Relaxed structures from a DFT study of chd adsorbed on Mo(110) precovered with 1.7 PhEt per nm²

They can include metastable forms and reference structures, such as a clean host or a free molecule. Learned potentials proposed many of the starting structures, and made any amorphous part.

A slab (C30H38Mo100), relaxed in rev-vdW-DF2 with the first 50 atoms held:
168
Lattice="13.6343 0 0 -4.5448 12.8545 0 0 0 25" pbc="T T F"
Mo 0 0 6
Mo 2.727 0 6
Mo 5.454 0 6
Mo 8.181 0 6
Mo 10.907 0 6
Mo -0.909 2.571 6
Mo 1.818 2.571 6
Mo 4.545 2.571 6
Mo 7.272 2.571 6
Mo 9.998 2.571 6
Mo -1.818 5.142 6
Mo 0.909 5.142 6
Mo 3.636 5.142 6
Mo 6.363 5.142 6
Mo 9.089 5.142 6
Mo -2.727 7.713 6
Mo 0 7.713 6
Mo 2.727 7.713 6
Mo 5.454 7.713 6
Mo 8.181 7.713 6
Mo -3.636 10.284 6
Mo -0.909 10.284 6
Mo 1.818 10.284 6
Mo 4.545 10.284 6
Mo 7.272 10.284 6
Mo 0.909 1.286 8.226
Mo 3.636 1.286 8.226
Mo 6.363 1.286 8.226
Mo 9.089 1.286 8.226
Mo 11.816 1.286 8.226
Mo 0 3.856 8.226
Mo 2.727 3.856 8.226
Mo 5.454 3.856 8.226
Mo 8.181 3.856 8.226
Mo 10.907 3.856 8.226
Mo -0.909 6.427 8.226
Mo 1.818 6.427 8.226
Mo 4.545 6.427 8.226
Mo 7.272 6.427 8.226
Mo 9.999 6.427 8.226
Mo -1.818 8.998 8.226
Mo 0.909 8.998 8.226
Mo 3.636 8.998 8.226
Mo 6.363 8.998 8.226
Mo 9.089 8.998 8.226
Mo -2.727 11.569 8.226
Mo 0 11.569 8.226
Mo 2.727 11.569 8.226
Mo 5.454 11.569 8.226
Mo 8.181 11.569 8.226
Mo 2.726 0.008 10.433
Mo 8.184 0 10.435
Mo 4.548 2.557 10.445
Mo 9.999 2.566 10.449
Mo 12.701 2.567 10.443
Mo 6.354 5.144 10.428
Mo -0.001 7.731 10.44
Mo 5.478 7.71 10.449
Mo 8.181 7.723 10.434
Mo 1.82 10.275 10.428
Mo 9.994 10.285 10.432
Mo 10.907 0.006 10.472
Mo 1.798 2.593 10.478
Mo 7.274 2.566 10.475
Mo -1.805 5.126 10.454
Mo 3.65 5.118 10.457
Mo 9.095 5.145 10.462
Mo 0.895 5.172 10.454
Mo 2.748 7.691 10.481
Mo 10.905 7.711 10.478
Mo -0.924 10.3 10.471
Mo 4.525 10.288 10.453
Mo 7.269 10.279 10.465
Mo -4.524 12.847 10.456
Mo 0.92 12.837 10.468
Mo 8.186 3.844 12.543
Mo 10.014 6.416 12.538
Mo -0.004 11.571 12.535
Mo 0.945 1.317 12.555
Mo 3.652 1.276 12.568
Mo 6.349 1.273 12.647
Mo 11.884 1.298 12.569
Mo 2.753 3.869 12.558
Mo 1.78 6.405 12.583
Mo -1.812 9.009 12.649
Mo 0.903 9.007 12.565
Mo 3.608 8.964 12.558
Mo 6.3 8.99 12.561
Mo 5.455 11.552 12.643
Mo 8.177 11.582 12.64
Mo 9.083 1.277 12.717
Mo -0.003 3.857 12.728
Mo 5.459 3.873 12.715
Mo 10.933 3.863 12.671
Mo -0.93 6.424 12.733
Mo 7.266 6.411 12.655
Mo 9.076 8.996 12.692
Mo 2.71 11.537 12.717
Mo -2.724 11.593 12.741
Mo 4.535 6.451 12.753
H 10.193 4.451 14.387
C 7.008 4.65 14.634
C 6.738 0.072 14.747
C 12.201 3.362 14.665
C 0.088 5.352 14.728
C 6.074 6.942 14.749
C -3.098 8.991 14.747
C -2.239 10.177 14.731
C 7.614 1.24 14.775
C 4.56 4.973 14.845
C 7.231 6.081 14.831
C 8.54 10.447 14.781
C 4.155 11.434 14.781
C 9.397 11.625 14.779
C 5.038 12.592 14.788
C 9.039 1.067 14.925
C -0.067 3.904 14.868
H 7.872 4.015 14.91
C 5.688 4.082 14.895
C 4.701 6.428 14.916
C 9.112 9.133 14.908
C 2.722 11.588 14.928
H 2.054 1.487 15.025
H 12.132 2.301 14.973
H 1.082 5.744 15.003
C -1.072 6.224 14.955
C -2.8 11.506 14.952
H 5.712 0.216 15.107
H 6.207 7.984 15.086
H -2.661 8.061 15.105
H -1.222 10.045 15.118
H 4.571 10.483 15.132
H 7.51 10.565 15.133
H 8.948 12.561 15.126
H 7.201 2.154 15.195
C 11.04 4.199 15.167
H 3.599 4.572 15.196
H 6.061 12.45 15.15
H 5.57 3.126 15.408
H 0.665 3.333 15.441
H 8.127 6.408 15.362
H -0.777 7.196 15.375
H 8.548 8.355 15.421
H 9.611 1.819 15.469
H 2.186 9.576 15.469
H 0.863 10.736 15.54
H 3.864 8.277 15.579
H -0.984 12.39 15.641
C 11.452 5.551 15.745
H 2.736 6.927 15.65
H 10.56 6.2 15.826
C 3.787 7.205 15.84
C 1.936 10.608 15.771
H 10.448 3.624 15.901
C -2.053 12.404 15.923
C 2.015 0.992 16.021
H 0.984 1.066 16.402
H 2.662 1.571 16.698
H -1.828 5.374 16.783
H -2.114 11.941 16.929
C 4.128 7.004 17.323
C 2.174 10.795 17.274
H 5.167 7.306 17.532
H 3.234 10.635 17.527
H 4.024 5.946 17.609
H 1.903 11.813 17.593
H 1.573 10.082 17.86
H 3.463 7.599 17.966

A slab (C30H38Mo100), relaxed in rev-vdW-DF2 with the first 50 atoms held:
168
Lattice="13.6343 0 0 -4.5448 12.8545 0 0 0 25" pbc="T T F"
Mo 0 0 6
Mo 2.727 0 6
Mo 5.454 0 6
Mo 8.181 0 6
Mo 10.907 0 6
Mo -0.909 2.571 6
Mo 1.818 2.571 6
Mo 4.545 2.571 6
Mo 7.272 2.571 6
Mo 9.998 2.571 6
Mo -1.818 5.142 6
Mo 0.909 5.142 6
Mo 3.636 5.142 6
Mo 6.363 5.142 6
Mo 9.089 5.142 6
Mo -2.727 7.713 6
Mo 0 7.713 6
Mo 2.727 7.713 6
Mo 5.454 7.713 6
Mo 8.181 7.713 6
Mo -3.636 10.284 6
Mo -0.909 10.284 6
Mo 1.818 10.284 6
Mo 4.545 10.284 6
Mo 7.272 10.284 6
Mo 0.909 1.286 8.226
Mo 3.636 1.286 8.226
Mo 6.363 1.286 8.226
Mo 9.089 1.286 8.226
Mo 11.816 1.286 8.226
Mo 0 3.856 8.226
Mo 2.727 3.856 8.226
Mo 5.454 3.856 8.226
Mo 8.181 3.856 8.226
Mo 10.907 3.856 8.226
Mo -0.909 6.427 8.226
Mo 1.818 6.427 8.226
Mo 4.545 6.427 8.226
Mo 7.272 6.427 8.226
Mo 9.999 6.427 8.226
Mo -1.818 8.998 8.226
Mo 0.909 8.998 8.226
Mo 3.636 8.998 8.226
Mo 6.363 8.998 8.226
Mo 9.089 8.998 8.226
Mo -2.727 11.569 8.226
Mo 0 11.569 8.226
Mo 2.727 11.569 8.226
Mo 5.454 11.569 8.226
Mo 8.181 11.569 8.226
Mo 0.013 0.005 10.435
Mo 7.287 2.547 10.446
Mo 1.819 2.574 10.438
Mo 9.996 2.577 10.431
Mo 3.643 5.142 10.431
Mo -0.033 7.707 10.424
Mo 5.448 7.697 10.429
Mo 1.808 10.311 10.444
Mo 7.283 10.286 10.439
Mo 3.626 12.852 10.439
Mo 5.453 0.015 10.455
Mo -0.907 2.566 10.479
Mo 4.537 2.583 10.461
Mo -1.806 5.143 10.46
Mo 0.921 5.132 10.458
Mo 6.392 5.123 10.479
Mo 9.122 5.143 10.454
Mo 2.708 7.726 10.46
Mo 8.158 7.715 10.462
Mo 10.882 7.726 10.497
Mo -3.631 10.29 10.471
Mo -0.898 10.264 10.456
Mo 4.554 10.283 10.462
Mo -1.815 12.851 10.483
Mo 6.367 12.852 10.472
Mo 1.844 6.445 12.534
Mo -2.711 11.546 12.546
Mo 11.808 1.25 12.558
Mo 3.655 1.301 12.649
Mo 6.365 1.329 12.578
Mo 0 3.874 12.65
Mo 5.463 3.895 12.552
Mo -0.867 6.424 12.577
Mo 4.549 6.423 12.571
Mo 7.265 6.443 12.574
Mo 9.989 6.416 12.583
Mo 3.658 8.941 12.559
Mo 2.729 11.506 12.602
Mo 5.39 11.553 12.58
Mo 0.906 1.283 12.713
Mo 9.096 1.272 12.675
Mo 10.878 3.847 12.706
Mo 2.732 3.886 12.719
Mo 8.158 3.864 12.743
Mo -1.745 9.004 12.709
Mo 0.912 8.991 12.695
Mo 6.338 9.006 12.694
Mo 9.1 8.97 12.736
Mo 8.177 11.538 12.675
Mo -0.001 11.586 12.704
H -2.3 9.708 14.475
C 1.178 10.582 14.572
C 6.425 10.63 14.601
C 10.588 2.046 14.657
C 8.121 2.233 14.714
C -0.33 8.584 14.698
C 2.514 1.357 14.769
C 3.296 2.589 14.781
C 0.423 2.671 14.788
C 1.212 3.898 14.755
C 9.525 4.281 14.83
C 7.478 8.419 14.804
C 1.047 9.126 14.811
H 2.2 10.983 14.798
C 1.081 1.398 14.925
C 9.296 1.402 14.854
H 11.461 1.428 14.94
C 10.724 3.485 14.882
C 8.181 3.7 14.895
C 2.652 3.876 14.933
C 8.797 9.032 14.923
C 6.267 9.198 14.878
C 8.878 10.479 14.919
H 5.525 11.231 14.863
C 7.708 11.297 14.861
C 0.039 11.452 14.926
H 7.163 1.779 15.031
H -0.39 7.533 15.026
H 3.01 0.444 15.099
H 4.327 2.522 15.143
H 0.72 4.815 15.102
H 7.407 7.371 15.13
H -0.583 2.738 15.191
H 9.605 5.318 15.188
C -1.466 9.431 15.237
H 4.16 9.179 15.283
H -3.841 10.934 15.307
H 0.366 12.422 15.325
H 9.226 0.444 15.372
H 0.574 0.585 15.449
H 11.581 3.889 15.424
H 9.579 8.46 15.427
H 1.797 8.601 15.408
H 7.712 12.262 15.374
H 6.16 3.928 15.545
H 4.347 5.087 15.456
H 2.799 5.927 15.517
H 4.965 7.613 15.493
H 7.103 5.41 15.635
C 5.084 8.697 15.67
C 7.156 4.323 15.818
C 3.292 4.966 15.762
C -0.995 10.77 15.803
H -2.036 8.856 15.987
H -1.861 11.431 15.986
H -0.547 10.564 16.798
C 5.213 8.975 17.174
C 7.438 4.05 17.301
C 3.207 4.699 17.27
H 5.305 10.055 17.37
H 7.461 2.969 17.505
H 3.729 3.766 17.534
H 8.413 4.466 17.598
H 2.16 4.601 17.595
H 6.106 8.481 17.586
H 4.332 8.603 17.721
H 3.667 5.52 17.841
H 6.664 4.503 17.94

A slab (C30H38Mo100), relaxed in rev-vdW-DF2 with the first 50 atoms held:
168
Lattice="13.6343 0 0 -4.5448 12.8545 0 0 0 25" pbc="T T F"
Mo 0 0 6
Mo 2.727 0 6
Mo 5.454 0 6
Mo 8.181 0 6
Mo 10.907 0 6
Mo -0.909 2.571 6
Mo 1.818 2.571 6
Mo 4.545 2.571 6
Mo 7.272 2.571 6
Mo 9.998 2.571 6
Mo -1.818 5.142 6
Mo 0.909 5.142 6
Mo 3.636 5.142 6
Mo 6.363 5.142 6
Mo 9.089 5.142 6
Mo -2.727 7.713 6
Mo 0 7.713 6
Mo 2.727 7.713 6
Mo 5.454 7.713 6
Mo 8.181 7.713 6
Mo -3.636 10.284 6
Mo -0.909 10.284 6
Mo 1.818 10.284 6
Mo 4.545 10.284 6
Mo 7.272 10.284 6
Mo 0.909 1.286 8.226
Mo 3.636 1.286 8.226
Mo 6.363 1.286 8.226
Mo 9.089 1.286 8.226
Mo 11.816 1.286 8.226
Mo 0 3.856 8.226
Mo 2.727 3.856 8.226
Mo 5.454 3.856 8.226
Mo 8.181 3.856 8.226
Mo 10.907 3.856 8.226
Mo -0.909 6.427 8.226
Mo 1.818 6.427 8.226
Mo 4.545 6.427 8.226
Mo 7.272 6.427 8.226
Mo 9.999 6.427 8.226
Mo -1.818 8.998 8.226
Mo 0.909 8.998 8.226
Mo 3.636 8.998 8.226
Mo 6.363 8.998 8.226
Mo 9.089 8.998 8.226
Mo -2.727 11.569 8.226
Mo 0 11.569 8.226
Mo 2.727 11.569 8.226
Mo 5.454 11.569 8.226
Mo 8.181 11.569 8.226
Mo 2.73 0.006 10.431
Mo 8.199 0.012 10.438
Mo 4.542 2.559 10.43
Mo 12.696 2.559 10.436
Mo 6.373 5.143 10.431
Mo 0.012 7.709 10.428
Mo 8.185 7.71 10.426
Mo -3.632 10.288 10.435
Mo 1.822 10.277 10.438
Mo 1.797 2.582 10.472
Mo 7.251 2.572 10.463
Mo 9.975 2.585 10.481
Mo -1.808 5.119 10.459
Mo 3.646 5.138 10.454
Mo 9.095 5.149 10.473
Mo 0.905 5.162 10.454
Mo -2.717 7.704 10.478
Mo 2.707 7.72 10.45
Mo 5.446 7.724 10.478
Mo -0.898 10.279 10.474
Mo 4.536 10.305 10.458
Mo 7.283 10.258 10.461
Mo -4.524 12.844 10.453
Mo 0.926 12.847 10.473
Mo 6.39 12.836 10.487
Mo 0.914 1.253 12.563
Mo 3.656 1.269 12.567
Mo 6.384 1.296 12.588
Mo 9.092 1.283 12.576
Mo 11.826 1.286 12.583
Mo 2.754 3.795 12.57
Mo 1.824 6.364 12.591
Mo 4.497 6.439 12.567
Mo 10.014 6.414 12.557
Mo -1.793 8.973 12.577
Mo 6.365 9.012 12.566
Mo -0.027 11.625 12.587
Mo 5.439 11.572 12.601
Mo 0.02 3.845 12.705
Mo 8.184 3.821 12.745
Mo 5.437 3.877 12.68
Mo 10.983 3.857 12.71
Mo -0.923 6.438 12.7
Mo 7.286 6.399 12.663
Mo 0.942 9.026 12.689
Mo 3.662 8.964 12.746
Mo 9.093 9.009 12.672
Mo -2.725 11.552 12.69
Mo 2.724 11.581 12.694
Mo 8.167 11.576 12.769
H 10.399 4.56 14.458
C 0.241 5.437 14.598
C 5.56 5.585 14.568
C -2.991 9.706 14.646
C 1.217 10.865 14.573
C 12.369 3.443 14.714
C 3.667 10.637 14.734
C 6.564 3.353 14.794
C 0.104 3.987 14.829
C 5.362 4.156 14.847
H 1.264 5.816 14.823
H 4.67 6.213 14.815
C 8.188 9.994 14.796
H 0.345 11.508 14.84
C -3.957 11.984 14.831
C 7.89 3.944 14.934
C 8 5.388 14.924
C 6.849 6.228 14.851
C -0.901 6.312 14.922
H -2.136 9.053 14.911
C 9.329 9.114 14.863
C 3.534 9.189 14.926
C 1.032 9.443 14.881
C -2.796 11.135 14.873
C 2.51 11.514 14.852
C 8.309 11.455 14.933
H 12.307 2.398 15.048
C 2.203 8.63 14.955
H 6.471 2.318 15.14
H 7.223 9.581 15.128
H 4.622 11.065 15.075
H 0.715 0.162 15.185
C 11.229 4.294 15.232
H 3.261 4.189 15.279
H 8.923 5.826 15.31
H 6.87 7.21 15.332
H -0.588 7.283 15.321
H 2.106 7.614 15.345
H 9.237 8.139 15.345
H 8.655 3.356 15.446
H 0.864 3.453 15.406
H 4.336 8.649 15.438
H 0.125 9.124 15.396
H -1.895 11.489 15.376
H 4.04 2.619 15.547
H 8.007 0.424 15.63
H 6.228 0.463 15.623
H 11.94 0.393 15.688
C 4.181 3.708 15.675
H 6.326 11.854 15.667
C -1.946 5.641 15.791
C 2.558 12.671 15.82
H 10.827 6.312 15.949
C 7.363 12.162 15.885
H 10.65 3.723 15.977
H -1.513 5.444 16.794
C 4.334 4.052 17.163
H 4.445 5.138 17.307
C 2.528 12.211 17.284
C 7.691 11.883 17.358
H 1.626 11.613 17.489
H 3.404 11.586 17.517
H 5.227 3.566 17.586
H 7.633 10.806 17.576
H 8.711 12.219 17.604
H 3.457 3.719 17.739
H 7.074 0.217 17.97
H 6.989 12.405 18.026

A slab (C24H30Mo100), relaxed in rev-vdW-DF2 with the first 50 atoms held:
154
Lattice="13.6343 0 0 -4.5448 12.8545 0 0 0 25" pbc="T T F"
Mo 0 0 6
Mo 2.727 0 6
Mo 5.454 0 6
Mo 8.181 0 6
Mo 10.907 0 6
Mo -0.909 2.571 6
Mo 1.818 2.571 6
Mo 4.545 2.571 6
Mo 7.272 2.571 6
Mo 9.998 2.571 6
Mo -1.818 5.142 6
Mo 0.909 5.142 6
Mo 3.636 5.142 6
Mo 6.363 5.142 6
Mo 9.089 5.142 6
Mo -2.727 7.713 6
Mo 0 7.713 6
Mo 2.727 7.713 6
Mo 5.454 7.713 6
Mo 8.181 7.713 6
Mo -3.636 10.284 6
Mo -0.909 10.284 6
Mo 1.818 10.284 6
Mo 4.545 10.284 6
Mo 7.272 10.284 6
Mo 0.909 1.286 8.226
Mo 3.636 1.286 8.226
Mo 6.363 1.286 8.226
Mo 9.089 1.286 8.226
Mo 11.816 1.286 8.226
Mo 0 3.856 8.226
Mo 2.727 3.856 8.226
Mo 5.454 3.856 8.226
Mo 8.181 3.856 8.226
Mo 10.907 3.856 8.226
Mo -0.909 6.427 8.226
Mo 1.818 6.427 8.226
Mo 4.545 6.427 8.226
Mo 7.272 6.427 8.226
Mo 9.999 6.427 8.226
Mo -1.818 8.998 8.226
Mo 0.909 8.998 8.226
Mo 3.636 8.998 8.226
Mo 6.363 8.998 8.226
Mo 9.089 8.998 8.226
Mo -2.727 11.569 8.226
Mo 0 11.569 8.226
Mo 2.727 11.569 8.226
Mo 5.454 11.569 8.226
Mo 8.181 11.569 8.226
Mo 2.728 0.012 10.439
Mo 8.191 0.004 10.433
Mo 4.542 2.561 10.444
Mo 6.369 5.139 10.433
Mo 0.004 7.705 10.436
Mo 2.708 7.722 10.449
Mo 8.18 7.713 10.427
Mo -3.633 10.29 10.436
Mo 1.819 10.28 10.443
Mo 0.017 -0.001 10.453
Mo 1.812 2.575 10.474
Mo 7.253 2.57 10.46
Mo 9.98 2.577 10.463
Mo 12.719 2.569 10.452
Mo -1.808 5.137 10.452
Mo 0.919 5.144 10.462
Mo 3.647 5.132 10.462
Mo 9.084 5.157 10.465
Mo 5.447 7.724 10.478
Mo 10.899 7.711 10.474
Mo -0.906 10.282 10.477
Mo 4.535 10.301 10.451
Mo 7.282 10.26 10.454
Mo 0.925 12.848 10.476
Mo 6.384 12.833 10.469
Mo 0.886 1.292 12.591
Mo 3.641 1.289 12.573
Mo 6.384 1.283 12.584
Mo 9.095 1.278 12.571
Mo 11.806 1.312 12.589
Mo 2.712 3.85 12.598
Mo 10.945 3.84 12.598
Mo -0.002 3.858 12.613
Mo -0.91 6.416 12.59
Mo 1.825 6.409 12.587
Mo 4.515 6.437 12.569
Mo 10.026 6.386 12.582
Mo -1.793 8.94 12.588
Mo 6.365 9.024 12.567
Mo -0.039 11.603 12.585
Mo 5.443 11.58 12.579
Mo 8.209 3.83 12.747
Mo 5.47 3.87 12.696
Mo 7.295 6.412 12.659
Mo 0.921 8.998 12.698
Mo 3.671 8.982 12.743
Mo 9.094 9.018 12.67
Mo -2.734 11.566 12.683
Mo 2.719 11.556 12.704
Mo 8.16 11.589 12.746
C 5.675 5.639 14.579
C -3.01 9.751 14.627
C 1.135 10.737 14.594
C 6.697 3.416 14.843
H 4.787 6.262 14.836
C 6.964 6.287 14.846
C 8.172 10.036 14.791
C 3.582 10.54 14.824
C -3.978 12.028 14.815
C 8.021 4.012 14.935
C 5.488 4.208 14.868
C 8.13 5.457 14.869
C 2.151 8.498 14.889
H -2.154 9.096 14.897
C 3.477 9.088 14.925
C 9.312 9.157 14.856
C 0.975 9.311 14.887
C -2.817 11.18 14.86
H 0.254 11.364 14.859
C 2.422 11.401 14.873
C 8.291 11.497 14.911
H 7.205 9.625 15.123
H 0.69 0.207 15.168
H 6.614 2.386 15.201
H 9.079 5.89 15.208
H 2.057 7.458 15.224
H 4.523 10.974 15.183
H 6.989 7.272 15.32
H 8.823 3.446 15.414
H 3.393 4.243 15.36
H 9.229 8.188 15.353
H 4.278 8.544 15.434
H 0.065 8.938 15.359
H -1.921 11.535 15.373
H 6.14 0.413 15.492
H 6.284 11.943 15.545
H 7.911 0.323 15.63
H 11.924 0.465 15.585
H 4.177 2.676 15.604
C 4.325 3.764 15.728
C 7.317 12.237 15.806
C 2.433 12.606 15.787
C 4.53 4.106 17.21
C 7.574 11.984 17.297
C 2.288 12.224 17.266
H 4.65 5.191 17.352
H 1.355 11.665 17.439
H 7.485 10.913 17.536
H 5.435 3.616 17.603
H 3.126 11.587 17.59
H 8.587 12.307 17.582
H 3.672 3.776 17.814
H 6.818 0.265 17.906
H 6.853 12.534 17.921
